a free-standing (011) film of 6 cation layers cut from polar orthorhombic (Pca21) HfO2, polar axis c, with 1 × (OH⁻ added on the positive face and H⁺ added on the negative face) per 37 Å² cell; one-shot HSE06 on r²SCAN+rVV10 orbitals and geometries (remark: not checked against measurements; the bare film is only metastable); reaction energy ΔE per +/− charge pair deposited on the surfaces of the adsorbate-free slab, with H2O as reactant (negative if downhill): -3.084 eV